Simulation summary

According to DFT-r2SCAN, a C-on-P substitution in MoP (space group P3m1) (1 in every 18 substituted) has a density of states within about 0.4 eV of the Fermi level of 0.400 states/eV per atom.

At the DFT (LDA) level, a nanosheet of NbW₃Te₄Se₄ shows a density of states within about 0.4 eV of the Fermi level of 0.583 states/eV per atom.

According to DFT-PBEsol, a Ti-on-vanadium substitution (6-fold site) in V₃B₂ (space group P4/mbm) (1 in every 18 substituted) has a density of states within about 0.4 eV of the Fermi level of 0.433 states/eV per atom.

According to DFT-PBE, Ag (space group I4/mmm) has a density of states within about 0.4 eV of the Fermi level of 0.267 states/eV per atom.

According to DFT-r2SCAN, a neutral C monovacancy (site 1 of 3) in HfTa₄C₅ (space group R3̄m) (40-atom simulation cell) has a density of states within about 0.4 eV of the Fermi level of 0.296 states/eV per atom.

At the DFT-PBE level, HfZr₂N₃ (space group P3̄m1) shows a density of states within about 0.4 eV of the Fermi level of 0.314 states/eV per atom.

At the DFT-PBEsol level, EuGaAl₂As (space group P3m1) (remark: doubtful) shows a density of states within about 0.4 eV of the Fermi level of 0.767 states/eV per atom and a spin polarisation near the Fermi level of 64.75 %.

According to DFT (LDA), neutral Ni on the Zr site in cubic Laves phase ZrNi₂ (24-atom simulation cell) has a density of states within about 0.4 eV of the Fermi level of 0.931 states/eV per atom.